Computed values

When an O vacancy with added N near the interface of monoclinic HfO2(001) on amorphous SiO2 (0.8 Å into the monoclinic HfO2 from interface 2) is calculated with HSE (remark: one site in one model; a lower state of another sort isn't counted; not checked against measurements), the binding energy (positive if bound) relative to a free N atom (Fermi level at mid-gap of monoclinic HfO2) is 3.82 eV. We ran HSE on V_O with added N near the a-SiO2/a-InGaZnO4 interface (at a depth of 2.2 Å in amorphous InGaZnO4 from interface 2) (remark: one site in one model; the defect moves or rebonds away from this site; an unsure charge correction; a lower structure may be missing; not checked against measurements) and found that its dissociation energy for release of a free N atom, EF = E_CBM of a-InGaZnO4 is 4.49 eV. When an O vacancy with added N near the interface of nitrided SiO2 on the polar faces of 4H-SiC (0.9 Å into the amorphous SiO2 from interface 1, the Si face, (0001), of 4H-SiC against nitrided SiO2) is calculated with r²SCAN (remark: one site in one model; its rebonding leaves an atom further out short of a bond; not checked against measurements), the E_bind of N (isolated-atom reference, positive = stable against loss of the atom), same charge +1 with and without the atom is 4.98 eV. When V_O with added N near the a-Al2O3/a-InGaZnO4 interface (at a depth of 2.5 Å in amorphous InGaZnO4 from interface 2) is calculated with HISS (remark: one site in one model; a nearby site is lower; a lower state of another sort isn't counted; a lower structure may be missing; the defect moves or rebonds away from this site; an unsure charge correction; not checked against measurements), the nitrogen binding energy (positive when bound, relative to the free atom) for EF at the top of the valence band of amorphous InGaZnO4 is 10.98 eV and the energy required to remove the N atom to a free atom, with the Fermi level at midgap of amorphous InGaZnO4 is 5.80 eV. We ran HSE on V_O with added N near the a-HfO2/a-InGa3Zn2O8 interface (at a depth of 1.4 Å in amorphous InGa3Zn2O8 from interface 1) (remark: one site in one model; includes a wider rearrangement of the stack; a lower state of another sort isn't counted; a lower structure may be missing; an unsure charge correction; not checked against measurements) and found that its E_bind of N (isolated-atom reference, positive = stable against loss of the atom), same charge +2 with and without the atom is 2.19 eV. We ran r²SCAN on an O vacancy with added N near the interface of La-doped HfO2/SiO2 on Si(001) (0.2 Å into the amorphous HfO2 from interface 2, the first interface of SiO2 with HfO2) (remark: one site in one model; not checked against measurements) and found that its E_bind of N (isolated-atom reference, positive = stable against loss of the atom), same charge +1 with and without the atom is 2.76 eV.